MACE-MPA-0 (machine-learned potential) gives cubic Mg4PbSiO8 (F-43m) a bulk modulus of 143 GPa.